First-principles data

Compound & Symmetry & Theory & Result \\
\hline
Sr3Cr2O6 & I4/mmm & r2SCAN+U & electron occupation of the 3d subshell per chromium atom 4.2; mean energy of the filled chromium 3d states measured from the Fermi level -2.85 eV; electron occupation of the 2p subshell per oxygen atom 5.2; mean energy of the filled oxygen 2p states measured from the Fermi level -3.52 eV \\
Y3Co4Ga4 & I-43m & r²SCAN & electron occupation of the 4d subshell per yttrium atom 2.1; mean energy of the filled yttrium 4d states measured from the Fermi level -2.31 eV; electron occupation of the 3d subshell per cobalt atom 7.9; mean energy of the filled cobalt 3d states measured from the Fermi level -1.93 eV; electron occupation of the 4s subshell per gallium atom 1.2; mean energy of the filled gallium 4s states measured from the Fermi level -6.74 eV \\
Na2PtBr6 & P2_1/c & r2SCAN+rVV10 & electron occupation of the 5d subshell per platinum atom 8.3; normalized first moment of the occupied Pt 5d projected density of states about the VBM -3.29 eV; electron occupation of the 4p subshell per bromine atom 5.4; normalized first moment of the occupied Br 4p projected density of states about the VBM -1.63 eV \\
Sr2Pt3InAl4 & P-4m2 & r²SCAN & electron occupation of the 5d subshell per platinum atom 9.2; mean energy of the filled platinum 5d states measured from the Fermi level -3.61 eV; electron occupation of the 5s subshell per indium atom 1.0; mean energy of the filled indium 5s states measured from the Fermi level -6.45 eV; electron occupation of the 5p subshell per indium atom 2.5; mean energy of the filled indium 5p states measured from the Fermi level -3.28 eV \\
Ba3TeSe2 & P-3m1 & r2SCAN+rVV10 & electron occupation of the 4p subshell per selenium atom 5.5; normalized first moment of the occupied Se 4p projected density of states about the VBM -1.22 eV \\
Ca2LuSbO6 & R-3 & r²SCAN & electron occupation of the 5p subshell per antimony atom 1.1; normalized first moment of the occupied Sb 5p projected density of states about the VBM -4.25 eV; electron occupation of the 2p subshell per oxygen atom 5.1; normalized first moment of the occupied O 2p projected density of states about the VBM -1.87 eV \\
ordered LaIn0.5Al2.5 & Amm2 & r²SCAN & electron occupation of the 5d subshell per lanthanum atom 2.4; mean energy of the filled lanthanum 5d states measured from the Fermi level -1.83 eV; electron occupation of the 4f subshell per lanthanum atom 0.1; mean energy of the filled lanthanum 4f states measured from the Fermi level -1.21 eV; electron occupation of the 5s subshell per indium atom 1.0; mean energy of the filled indium 5s states measured from the Fermi level -5.48 eV \\
Y2ScCSb & P4/mmm & r²SCAN & electron occupation of the 4d subshell per yttrium atom 2.2; electron occupation of the 3d subshell per scandium atom 1.8; mean energy of the filled scandium 3d states measured from the Fermi level -2.22 eV; electron occupation of the 2p subshell per carbon atom 3.4; mean energy of the filled carbon 2p states measured from the Fermi level -2.83 eV; electron occupation of the 5s subshell per antimony atom 1.5 \\
Cs2AuVS4 & Fddd & r2SCAN+rVV10 & electron occupation of the 3p subshell per sulfur atom 4.7; normalized first moment of the occupied S 3p projected density of states about the VBM -2.69 eV \\
CsCd(SCN)3 & P2_1/c & r²SCAN & electron occupation of the 5p subshell per cesium atom 6.0; normalized first moment of the occupied Cs 5p projected density of states about the VBM -6.94 eV; electron occupation of the 4d subshell per cadmium atom 10; normalized first moment of the occupied Cd 4d projected density of states about the VBM -7.15 eV; electron occupation of the 2p subshell per carbon atom 2.1; normalized first moment of the occupied C 2p projected density of states about the VBM -3.85 eV \\
MoO(HSO4)(SO4) & P2_1/c & r2SCAN+U+rVV10 & electron occupation of the 4d subshell per molybdenum atom 3.6; normalized first moment of the occupied Mo 4d projected density of states about the VBM -4.04 eV; electron occupation of the 1s subshell per hydrogen atom 0.4; normalized first moment of the occupied H 1s projected density of states about the VBM -9.01 eV; electron occupation of the 3p subshell per sulfur atom 1.2; normalized first moment of the occupied S 3p projected density of states about the VBM -6.75 eV \\
Ni2Ga2Ge & P-3m1 & r²SCAN & electron occupation of the 4s subshell per germanium atom 1.4; mean energy of the filled germanium 4s states measured from the Fermi level -9.74 eV; electron occupation of the 4p subshell per germanium atom 2.8; mean energy of the filled germanium 4p states measured from the Fermi level -4.85 eV \\